In2AlNAs2 (space group I-4m2) by DFT-HSE06 => cell volume per atom 22 Å³ per atom
Sb4Al3PAs6 (space group R3m) by DFT-PBEsol (remark: doubtful: it relaxed to a cell whose proportions differ from the given one's by over 8%) => cell volume per atom 28 Å³ per atom